Calculated properties

- CoPtNi2Ag4 [I4mm]: optB88-vdW net magnetic moment 0.3 μB per atom
- MoMnIrGe [F-43m], +2% uniaxial strain along [001]: r²SCAN (remark: doubtful) net magnetic moment 0.5 μB per atom